{"compound": "SiSI₂", "space_group": "No. 12", "system": "in the SiSeI₂ lattice", "method": "rev-vdW-DF2", "mean distance to the nearest neighbour [Å]": 2.431, "mean distance from the S site to its first shell of neighbours [Å]": 2.073}
{"compound": "Hg4S2SeTe", "space_group": "P3m1", "system": "on the lattice of Cd4S2SeTe", "method": "DFT (PBE)", "mean distance to the nearest neighbour [Å]": 2.634, "mean distance from the Hg site to its 4 nearest neighbours [Å]": 2.678}
{"compound": "HfGeTi₂O₈", "space_group": "No. 89", "system": "in the HfZrTi₂O₈ lattice", "method": "DFT (PBEsol)", "mean distance to the nearest neighbour [Å]": 1.935, "mean distance from the Ge site to its 8 nearest neighbours [Å]": 2.143}
{"compound": "ZrHf₂Se₄Te₂", "space_group": "No. 12", "system": "+3.6% biaxial (100) strain at constant perpendicular cell length", "method": "PBE+D3(BJ)", "mean distance to the nearest neighbour [Å]": 2.724, "shortest distance from Hf to its first shell of neighbours [Å]": 2.665, "longest distance from Hf to its first shell of neighbours [Å]": 2.905}
{"compound": "Tl₈C₄Te₂SeS", "space_group": "No. 160", "system": "+2% biaxial (11-20) strain at constant perpendicular cell length", "method": "DFT (PBEsol)", "mean distance to the nearest neighbour [Å]": 2.419, "shortest distance from S to its first shell of neighbours [Å]": 2.663, "longest distance from S to its first shell of neighbours [Å]": 2.888}
{"compound": "Ca₂SeTe", "space_group": "No. 166", "system": "-3% biaxial (10-10) strain at constant perpendicular cell length", "method": "DFT (PBE)", "mean distance to the nearest neighbour [Å]": 2.980, "shortest distance from Ca to its first shell of neighbours [Å]": 2.945, "longest distance from Ca to its first shell of neighbours [Å]": 3.122}
{"compound": "wurtzite HgSe", "space_group": "P63mc", "system": "on the lattice of CdSe", "method": "DFT (PBE)", "mean distance to the nearest neighbour [Å]": 2.684, "mean distance from the Hg site to its 4 nearest neighbours [Å]": 2.686}
{"compound": "Al₃InP₄", "space_group": "No. 160", "system": "in the InAl₃As₄ lattice", "method": "DFT (PBE)", "mean distance to the nearest neighbour [Å]": 2.490, "mean distance from the P site to its 4 nearest neighbours [Å]": 2.532}
{"compound": "Bi₂RbCsF₈", "space_group": "No. 10", "system": "+1% biaxial (010) strain at constant perpendicular cell length", "method": "DFT (PBEsol)", "mean distance to the nearest neighbour [Å]": 2.413, "shortest distance from F to its first shell of neighbours [Å]": 2.237, "longest distance from F to its first shell of neighbours [Å]": 2.593}
{"compound": "Ir₂RhMo", "space_group": "No. 156", "system": "in the MoRhCo₂ lattice", "method": "DFT (PBEsol)", "mean distance to the nearest neighbour [Å]": 2.546, "mean distance from the Ir site to its 12 nearest neighbours [Å]": 2.617}
{"compound": "AgK₅S₃", "space_group": "No. 189", "system": "+3% biaxial (0001) strain at constant perpendicular cell length", "method": "DFT (PBEsol)", "mean distance to the nearest neighbour [Å]": 2.890, "shortest distance from K to its first shell of neighbours [Å]": 3.124, "longest distance from K to its first shell of neighbours [Å]": 3.338}
{"compound": "ZrWS₄", "system": "2D sheet, +1% in-plane uniaxial strain perpendicular to the shortest lattice vector, other dimensions fixed", "method": "DFT (PBE)", "mean distance to the nearest neighbour [Å]": 2.462, "height between the outermost atoms [Å]": 3.191, "shortest distance from S to its first shell of neighbours [Å]": 2.443, "longest distance from S to its first shell of neighbours [Å]": 2.638}